DFT results

When cobalt metagermanate (CoGeO3) (C2/c, monoclinic) is calculated with r2SCAN+U, the 2p orbital population per O atom (occupied states) is 5.1 and the occupied O 2p band center relative to the valence band maximum is -3.84 eV. When In14SnBi (P4/mmm) is calculated with DFT (r2SCAN), the 5s orbital population per In atom (occupied states) is 1.3, the occupied In 5s band centre relative to EF is -4.45 eV, the 5p orbital population per In atom (occupied states) is 1.7, the occupied In 5p band centre relative to EF is -3.64 eV, the 5s orbital population per Sn atom (occupied states) is 1.6 and the occupied Sn 5s band centre relative to EF is -6.54 eV. We ran r2SCAN+U on Ni3Cr2Ti(PO4)6 (R3) and found that its 3p orbital population per P atom (occupied states) is 1.0, its occupied P 3p band centre relative to EF is -5.66 eV, its 2p orbital population per O atom (occupied states) is 5.0 and its occupied O 2p band centre relative to EF is -3.51 eV. We ran DFT (r2SCAN) on NaCaPaO4 (Imma, orthorhombic) and found that its 6d orbital population per Pa atom (occupied states) is 1.6, its occupied Pa 6d band center relative to the valence band maximum is -2.60 eV, its 5f orbital population per Pa atom (occupied states) is 1.5, its occupied Pa 5f band center relative to the valence band maximum is -1.32 eV, its 2p orbital population per O atom (occupied states) is 4.9 and its occupied O 2p band center relative to the valence band maximum is -1.65 eV. We ran DFT (r2SCAN) on La3CuGe (C2/m, monoclinic) and found that its 5d orbital population per La atom (occupied states) is 2.2, its occupied La 5d band centre relative to EF is -1.48 eV, its 4f orbital population per La atom (occupied states) is 0.1, its occupied La 4f band centre relative to EF is -1.17 eV, its 3d orbital population per Cu atom (occupied states) is 9.6 and its occupied Cu 3d band centre relative to EF is -3.31 eV. We ran r2SCAN+rVV10 on In4Br3F (Pmn21, orthorhombic) and found that its 2p orbital population per F atom (occupied states) is 5.6 and its occupied F 2p band center relative to the valence band maximum is -5.71 eV. We ran DFT (r2SCAN) on AgInF5 (Immm, orthorhombic) and found that its 4d orbital population per Ag atom (occupied states) is 9.3, its occupied Ag 4d band center relative to the valence band maximum is -2.07 eV, its 5s orbital population per In atom (occupied states) is 0.4, its occupied In 5s band center relative to the valence band maximum is -5.58 eV, its 5p orbital population per In atom (occupied states) is 0.5 and its occupied In 5p band center relative to the valence band maximum is -3.66 eV. When Zr3AuZn3 (Imm2, orthorhombic) is calculated with DFT (r2SCAN), the 4d orbital population per Zr atom (occupied states) is 3.4, the occupied Zr 4d band centre relative to EF is -1.70 eV, the 5d orbital population per Au atom (occupied states) is 9.6, the occupied Au 5d band centre relative to EF is -5.26 eV, the 3d orbital population per Zn atom (occupied states) is 9.9 and the occupied Zn 3d band centre relative to EF is -7.28 eV. We ran DFT (r2SCAN) on InAl3N4 (Cm, monoclinic) and found that its 5s orbital population per In atom (occupied states) is 0.7, its occupied In 5s band center relative to the valence band maximum is -5.99 eV, its 5p orbital population per In atom (occupied states) is 1.0, its occupied In 5p band center relative to the valence band maximum is -2.92 eV, its 3p orbital population per Al atom (occupied states) is 0.8 and its occupied Al 3p band center relative to the valence band maximum is -3.28 eV. We ran r2SCAN+U on MnInWO6 (P42nm, tetragonal) and found that its 3d orbital population per Mn atom (occupied states) is 4.9, its occupied Mn 3d band center relative to the valence band maximum is -3.97 eV, its 5s orbital population per In atom (occupied states) is 0.5, its occupied In 5s band center relative to the valence band maximum is -6.47 eV, its 5p orbital population per In atom (occupied states) is 0.6 and its occupied In 5p band center relative to the valence band maximum is -4.93 eV. We ran r2SCAN+rVV10 on Ba2Sb4SiS10 (P42/mbc, tetragonal) and found that its 5p orbital population per Ba atom (occupied states) is 6.0, its occupied Ba 5p band center relative to the valence band maximum is -12.27 eV, its 5s orbital population per Sb atom (occupied states) is 1.8, its occupied Sb 5s band center relative to the valence band maximum is -8.19 eV, its 5p orbital population per Sb atom (occupied states) is 2.4 and its 3p orbital population per Si atom (occupied states) is 2.2. When Cr6US8 (R-3, rhombohedral) is calculated with DFT (r2SCAN), the 3d orbital population per Cr atom (occupied states) is 4.9, the occupied Cr 3d band centre relative to EF is -2.62 eV, the 6d orbital population per U atom (occupied states) is 1.8, the 5f orbital population per U atom (occupied states) is 3.2, the occupied U 5f band centre relative to EF is -0.40 eV and the 3p orbital population per S atom (occupied states) is 4.7.